First-principles data

Formula & System & Method & Remark & r_min(Cd–O), charge state q = 0 [Å] & Distance of the Cd atom from the lattice site, charge 0 [Å] & r_min(Cd–O), charge state q = -2 [Å] & Distance of the Cd atom from the lattice site, charge -2 [Å] \\
\hline
paratellurite (TeO2) & cadmium on the tellurium site & DD-RSH-CAM & this charge state isn't settled & 2.14 & 0.12 & 2.15 & 0.05 \\